gamma-Nb4N3 in I4/mmm, Co substituting for Nb (5-fold site), 1 in 20 by DFT-PBEsol => substitution energy E_sub 2.78 eV
ordered Cs0.5Li0.5Cl in No. 129 by TPSSh => computed maximum bandgap in the neighbourhood of the Fermi energy 6.404 eV, computed energy separation between the highest filled and lowest empty states 6.404 eV
ordered SnS1.6Se0.4 in No. 164, Cl_S (site 3 of 4), 1 of 24 replaced by HSE06+D3(BJ) => computed energy separation between the highest filled and lowest empty states 0.000 eV
GaScSi2O7 in No. 5 by MS2 (remark: doubtful: it includes the strain energy of another functional's geometry) => enthalpy of mixing ΔH_mix from the C2/m end members Sc2Si2O7 and Ga2Si2O7 3.294 meV atom⁻¹
TaZr2Se6 in No. 2, Br_Se (next to 2 Ta and 1 Zr), 1 of 24 replaced by HSE06+D3(BJ) (remark: doubtful: it includes the strain energy of another functional's geometry) => substitution energy E_sub -0.58 eV
Hf3P in Cmcm by rev-vdW-DF2 => electronic DOS in a window of about ±0.4 eV centered on the Fermi energy 0.619 states/eV per atom
SnZn2As3 in No. 9, neutral V_Sn, 36-atom supercell by SOGGA11 => electronic DOS in a window of about ±0.4 eV centered on the Fermi energy 0.325 states/eV per atom
GaHf4C3 in No. 194 by DFT-r2SCAN => lattice parameter a 3.295 Å, unit-cell edge length c 24.48 Å